Simulation summary

rhombohedral TiCo₅ (R32) was studied in DFT (PBE) (remark: doubtful), where its magnetic moment equals 0.89 μB/atom. Within DFT (PBEsol), the (100) monoclinic RhCo surface (C2/m) (12.5 Å slab) is found to have a magnetic moment of 1.15 μB/atom. A sheet of VBr3 (R-3) (2 layers) was studied in LDA+U, where its magnetic moment equals 0.50 μB/atom. the (010) orthorhombic FeNiB surface (Ima2) (7.5 Å slab) was studied in DFT (PBEsol), where its magnetic moment equals 0.83 μB/atom. the (001) monoclinic MnFe₂Ni₃ surface (P2/m) (18.2 Å slab) was studied in DFT (PBE), where its magnetic moment equals 1.64 μB/atom. Within revPBE, the (110) surface of Heusler MnCo2Si (Fm-3m) (7.8 Å film) is found to have a magnetic moment of 1.09 μB/atom. A (001) film of MoCo2B4 (about 12 Å thick, with Mn for the outermost Co) was studied in DFT (LDA), where its magnetic moment equals 0.08 μB/atom. A (101̄0)-cut slab of palladium (~9 Å thick, outermost Pd replaced by Co) was studied in DFT (PBE), where its magnetic moment equals 1.12 μB/atom. Within DFT (PBEsol), the (112̄0) rhombohedral CdCrSe₂ surface (R3m) (8.3 Å slab) is found to have a magnetic moment of 1.00 μB/atom. the (110) tetragonal ScTaFeCo surface (P4mm) (6.5 Å slab) was studied in DFT (r2SCAN) (remark: doubtful), where its magnetic moment equals 0.39 μB/atom. Within DFT (PBEsol), cubic cesium titanium trichloride (Pm3̄m) (remark: not the ground state) is found to have a magnetic moment of 0.40 μB/atom. monoclinic HfVO₄ (P2₁/c) was studied in DFT (PBEsol), where its magnetic moment equals 0.17 μB/atom. Within DFT (PBE), a two-dimensional structure of monoclinic PbMnCl₂I₂ (P2/m) (1 monolayer) is found to have a magnetic moment of 0.83 μB/atom. Within HSE03, a sheet of VSe2 (P-3m1) (4 layers) (remark: not the ground state) is found to have a magnetic moment of 0.38 μB/atom. Within DFT (PBE), the (100) tetragonal NiFe surface (P4/nmm) (7.5 Å slab) is found to have a magnetic moment of 1.67 μB/atom. orthorhombic GdCoNi₄ (Cmmm) was studied in DFT (PBEsol), where its magnetic moment equals 1.61 μB/atom. Within DFT (PBE), Fe2CoNi (P4/mmm) is found to have a magnetic moment of 1.95 μB/atom. A (101)-cut slab of CaCo₂As₂ (ca. 7 Å thick, in the ordered crystal's own setting) was studied in DFT (LDA), where its magnetic moment equals 0.00 μB/atom. A (110) film of RuNi (about 9 Å thick ({100} on the underlying cubic axes), with Fe for the outermost Ru) was studied in revPBE, where its magnetic moment equals 0.81 μB/atom. the (001) orthorhombic Fe₂RhCo surface (Cmcm) (8.3 Å slab) was studied in DFT (PBE), where its magnetic moment equals 2.15 μB/atom. The (0001) surface of VAlO3 (R-3) (9.1 Å film) was studied in DFT (r2SCAN), where its magnetic moment equals 0.40 μB/atom. IrCo3 (P-6m2) was studied in DFT (r2SCAN), where its magnetic moment equals 1.49 μB/atom. A (100)-cut slab of RuCoGeSi (ca. 14 Å thick, in the ordered crystal's own setting) was studied in DFT (PBEsol), where its magnetic moment equals 0.08 μB/atom. A two-dimensional structure of trigonal manganese(III) chloride (P3₂12) (layer count 2) was studied in DFT (LDA) (remark: not the ground state), where its magnetic moment equals 1.00 μB/atom.